Simulation summary

Hf2RhZn(110) surface in No. 123 (9.3 Å film) was studied in r2SCAN+rVV10+SOC, where its vacuum work function equals 4.3 eV.
TaRuCu2(100) surface in No. 139 (5.4 Å film) was studied in DFT-r2SCAN, where its vacuum work function equals 4.6 eV.
Within DFT-r2SCAN, the (001) surface of Mg2IrZn2 in C2/c (6.6 Å film) is found to have a vacuum work function of 3.6 eV.
NiAu5Cu6(010) surface in No. 65 (17.5 Å film) was studied in HISS, where its vacuum work function equals 4.7 eV.
Within DFT-r2SCAN, a (110)-oriented film of ordered Ta2W0.5Mo0.5 (about 9 Å thick, with Fe for the outermost W) is found to have a vacuum work function of 4.5 eV.
Ta11Nb(010) surface in No. 65 (7.0 Å film) was studied in r2SCAN+SOC, where its vacuum work function equals 4.9 eV.
Within DFT-r2SCAN, a (010)-oriented film of AuAsTe (about 8 Å thick (on the ordered crystal's own axes), with Bi for the outermost As) is found to have a vacuum work function of 4.3 eV.
ScMn2Al5(100) surface in No. 139 (5.9 Å film) was studied in DFT-PBEsol, where its vacuum work function equals 4.3 eV.